DFT results

Compound  Space group  Case  Theory  Result
TiTaAl6  C2/m  (010) surface, 3.8 Å film  DFT-PBE  average DOS within approximately ±0.2 eV of the Fermi level 0.927 states/eV per atom
MnFeGaBi  No. 31  -  DFT-PBE  average DOS within approximately ±0.2 eV of the Fermi level 0.646 states/eV per atom; spin polarization near EF -13.19 %; maximum atom-resolved spin moment 2.570 μ_B